First-principles data

PBEsol on r²SCAN geometries predicts that the model's 4 Mo atoms bonded to nine Mo and one O in the electrode in a stack of Mo(110)/a-SiO2/Mo(110) stack with 1.8 extra O atoms per nm² (remark: atoms' shifts narrowly missed their lab check; one small model of the interface; the stack has a lower, rebuilt form) has a mean initial-state Mo 3d binding-energy shift (relative to the mean line inside the electrode) of 0.02 eV, a lowest initial-state Mo 3d binding-energy shift (relative to the mean line inside the electrode) of -0.03 eV and a highest initial-state Mo 3d binding-energy shift (relative to the mean line inside the electrode) of 0.14 eV.

rev-vdW-DF2 on r²SCAN+rVV10 geometries gives a lone Hf atom on a free-standing graphene membrane with a 21.8° tilt grain boundary consisting of pentagons and heptagons (remark: the same calculation in r2SCAN+rVV10 missed its lab check) a binding energy (at its deepest site, against the free atom, positive if bound) of 2.59 eV, an energy relative to the free atom (at the transition state for passing through) of 1.65 eV, an energy relative to an adatom on the pristine sheet (at its deepest site) of -0.97 eV and an energy relative to an adatom on the pristine sheet (at the transition state for passing through) of 3.27 eV.

PBE0-D3(BJ) gives the gas-phase reaction SiH2F2 → SiHF + HF (remark: the same calculation in ωB97M-V missed its lab check on main-group barriers) an activation enthalpy at 298 K (one step) of 357.6 kJ/mol and an activation entropy at 298 K and 1 bar (one step) of 20 J/(mol K).

RPBE on rescaled rev-vdW-DF2 geometries gives one Br atom filling a single Ru vacancy 1.3 Å beneath the Al-terminated (100) facet of RuAl (remark: the same calculation in rev-vdW-DF2 missed its lab check on pure metals; metastable, as the impurity lies over 1 eV lower away from the site) a substitution energy (Br taken from gaseous HBr minus ½ H2, Ru returned to solid Ru) of 4.73 eV and a segregation energy (from the like site 4.3 Å deep, negative if this site is favored) of 0.62 eV.

LDA predicts that Er-substituted m-phase ZrO2 (P21/c) with an Er cation fraction of 6.25% and a compensating O-vacancy fraction of 1.56% (in-plane lattice fixed to the polar phase's (111) plane at +2% biaxial strain, most stable orientation of this phase, one Zr30Er2O63 special quasirandom structure) (remark: not checked against measurements) has a shortest edge of the pseudocubic cell of 4.949 Å, a middle edge of the pseudocubic cell of 5.090 Å and a longest edge of the pseudocubic cell of 5.303 Å.

HSE06 on r²SCAN geometries predicts that an O atom (of a hydroxyl; neighbours In at 2.17 Å (which has 5 O), In at 2.19 Å (5 O), In at 2.61 Å (6 O); H at 0.971 Å; 0.97 Å from the defect) at an O vacancy holding two H (charge +2; as one H on metal and a hydroxyl; the missing O was bonded to 4 In; nearest metals In at 1.9 Å, In at 2.2 Å, In at 2.3 Å, In at 2.5 Å and In at 3.7 Å) in amorphous In2O3 (remark: such values missed their lab check; a learned potential made the glass) has a quadrupole coupling C_Q of ¹⁷O of -5.76 MHz and a field-gradient asymmetry η of 0.87.

r²SCAN+rVV10 gives one Ar atom on a free-standing trigonal prismatic (1H) MoS2 monolayer with one top-plane S atom removed (remark: r2SCAN+rVV10 missed its lab check on the few such cases measured) an adsorption energy (in its physisorption well on the upper side, negative if bound) of -0.151 eV.

transition-state theory on r²SCAN+rVV10 gives the reaction [C3H7O]* + HfCp(NMe2)3 → NMe2* + [C3H7O]Hf(C5H5)(NMe2)2 (HfCp(NMe2)3 = (cyclopentadienyl)tris(dimethylamido)hafnium) at a full inhibitor layer of isopropanol (bound by iPrOH → C3H7O* + ½ H2; 4.0 per nm²), less one molecule per cell, on bare W(110) surface (lateral cell area 1.48 nm², under 10 Pa of gas) (remark: not checked against measurements; from a constrained structure, not a true saddle; the top may be a constrained point on the way into the layer; with estimated vibrations) a log10 of the net rate per site in s⁻¹, ignoring competing reactions (150 °C) of -8.9, a log10 of the net rate per site in s⁻¹, ignoring competing reactions (250 °C) of -8.5 and a log10 of the net rate per site in s⁻¹, ignoring competing reactions (350 °C) of -8.3.